H-terminated Si(110) (one H per top Si atom) with 0.8 H per nm² replaced by Cl (lateral cell area of 1.25 nm²) was studied in HSE06//r²SCAN+rVV10 (remark: r2SCAN+rVV10 missed its lab check on level shifts), where its highest occupied level of the slab's upper half (relative to vacuum) equals -5.23 eV and its lowest unoccupied level of the slab's upper half (relative to vacuum) equals -3.59 eV. Within HSE06 ΔSCF on r²SCAN geometries, a Ga atom (with a share of the trapped electrons; neighbours O at 1.90, 1.91 and 1.95 Å; nearest metal In at 2.73 Å; 2.55 Å from the defect) at an O vacancy holding one H (charge -1; as H on metal; the missing O was bonded to 3 Ga; nearest metals Ga at 1.9 Å, Ga at 2.4 Å, Ga at 2.5 Å, Ga at 2.7 Å and Zn at 3.4 Å) in amorphous InGaZnO4 (cooled at 3 K/ps) (remark: not checked against measurements; a learned potential made the glass; it may ionize in a larger cell; metals trap two of the electrons, and in HSE06 such forms are almost never as stable as charge +1; without the cell's charged background, about 0.2 eV higher per unit of positive charge) is found to have a core-level Ga 2p binding-energy shift (relative to its element's mean in the defect-free film) of -0.77 eV. MoF6 adsorbed on amorphous HfO2 with 6.7 × 10¹⁴ F atoms/cm² (lateral cell area: 1.19 nm²) was studied in HSE06-D3(BJ)//r²SCAN+rVV10 (remark: not checked against measurements; includes a rearrangement of the surface; one patch of a glass that a learned potential made; the slab has a lower form), where its molecular adsorption energy (negative if bound) equals -1.49 eV. tetragonal LaSi2 (lanthanum disilicide) (I4_1/amd) (La-rich by 0.2 at.%) was studied in RPBE + transition-state theory with r²SCAN vibrations (remark: the same calculation in r2SCAN missed its lab check on diffusion in compounds; leaves out a mechanism that could be faster; a lower path may exist), where its Arrhenius activation energy at 300 °C of the net-transport (not tracer) diffusivity of whole formula units (in the basal plane) equals 3.88 eV, its log10 of the net-transport (not tracer) diffusivity of whole formula units in cm²/s at 100 °C (in the basal plane) equals -51.0, its log10 of the net-transport (not tracer) diffusivity of whole formula units in cm²/s at 300 °C (in the basal plane) equals -32.7 and its log10 of the net-transport (not tracer) diffusivity of whole formula units in cm²/s at 400 °C (in the basal plane) equals -27.7. Within HSE06, a vacancy of O next to a vacancy of Zr in HfZrO4 (Pc) (polar orthorhombic phase, Hf and Zr in alternate (001) planes, charge -1, spin 1/2, on the O site with 1 Hf and 2 Zr at a mean 2.11 Å, about C1 symmetry, nucleus: Zr with 8 O at 2.04 to 2.73 Å, 2.73 Å from the atom with the most spin) (remark: this charge is never the stable one) is found to have a quadrupole coupling eQVzz/h of ⁹¹Zr of -23.4 MHz, a field-gradient asymmetry η of 0.66, a net spin on the atom (in its Voronoi cell) of -0.008 electrons, a net s spin on the atom (in its PAW sphere) of -0.001 electrons and a net d spin on the atom (in its PAW sphere) of -0.005 electrons. MgO (Fm-3m) (in tension along [110], other stresses relaxed) was studied in PBEsol (remark: the same calculation in r2SCAN missed its lab check; in r2SCAN an instability sets in before the peak), where its ideal tensile strength (first peak of the true stress) equals 32.6 GPa. the Langmuir–Hinshelwood step H2* + O* → OH* + H* on the (110) surface of Mo precovered with 10.7 O per nm² (simulation cell of 1.12 nm² in the surface plane) was studied in harmonic transition-state theory on rev-vdW-DF2 (remark: this method missed its lab check on clean surfaces' barriers; the layer rearranges into a lower form than its reference; the layer has a lower arrangement that the search missed; the layer rearranges into a higher form than its reference, and a lower one may exist), where its log10 of the backward rate constant in s⁻¹ (300 °C, per site at unit coverages) equals 0.5. Within PBEsol on rescaled r²SCAN geometries, the Si-Si pair (Si on Cu's site) in Cu (Fm-3m) (108-site supercell, 5.08 Å apart, on lattice sites 5.05 Å apart, sharing 1 host neighbour) (remark: the same calculation in r2SCAN missed its lab check on indium's pairs in Cu and Ag; may not be converged with the k-mesh) is found to have a binding energy (positive if they attract) of 0.004 eV.